DFT results

clean W(110) surface, surface W atom (bonded to 10 W, and to S and F of the adsorbate; level with the adsorbate-free surface's top heavy atom) beside reacted SF6 (split into FS (on W) and 5 × F (on W)), surface coverage 0.88 nm⁻² by PBEsol ΔSCF on r2SCAN+rVV10 geometries (remark: its lab check passed, but had no case like this; other products may be lower) -> core-level W 4f7/2 binding energy (from the Fermi level, calibrated to one measured line) 31.39 eV, core-level W 4f7/2 binding-energy shift (relative to the substrate's own line) 0.00 eV